First-principles data

Compound, Case, Theory, Remark, Result
"polar orthorhombic (Pca21) ZrO2 with Gd on 12.5% of the cation sites, Si on 6.25% of the cation sites and compensating vacancies on 3.12% of the O sites", "stress-free, one quasi-random Zr26Gd4Si2O62 cell, single domain, axis 1 the long one and 3 along the polarization as counted from fluorite", PBEsol, not checked against measurements; the polar phase is strongly distorted, 31 component of the piezoelectric strain tensor d 10.0 pm/V; 32 component of the piezoelectric strain tensor d -3.6 pm/V; 15 component of the piezoelectric strain tensor d 3.1 pm/V; 24 component of the piezoelectric strain tensor d 19.5 pm/V
"calcium- and tantalum-codoped wurtzite GaN, with 33.3% and 16.7% of cation sites occupied, respectively", "no applied stress, one SQS realization with cell contents Ga₂₄Ca₁₆Ta₈N₄₈, uniformly poled (one domain)", r²SCAN, "the same calculation in r2SCAN+rVV10 missed its lab check; uncertain, as one strain is very soft", 31 component of the piezoelectric strain tensor d -5.6 pm/V; 15 component of the piezoelectric strain tensor d -4.9 pm/V
wurtzite Al₀.₇₅Sc₀.₂₅N doped with Be on 12.5% of cation sites and charge-compensated by vacancies on 4.17% of the N sites, "no applied stress, one SQS realization with cell contents Al₃₀Sc₁₂Be₆N₄₆, uniformly poled (one domain)", HSE06, the same calculation in r2SCAN+rVV10 missed its lab check, 31 component of the piezoelectric strain tensor d -4.0 pm/V; 15 component of the piezoelectric strain tensor d -2.0 pm/V
polar orthorhombic (Pca21) ZrO2 with Ti on 18.8% of the cation sites, "stress-free, one quasi-random Zr26Ti6O64 cell, single domain, axis 1 the long one and 3 along the polarization as counted from fluorite", LDA, "not checked against measurements; uncertain, as one strain is very soft", 31 component of the piezoelectric strain tensor d -6.1 pm/V; 32 component of the piezoelectric strain tensor d -3.6 pm/V; 15 component of the piezoelectric strain tensor d -8.5 pm/V; 24 component of the piezoelectric strain tensor d 11.1 pm/V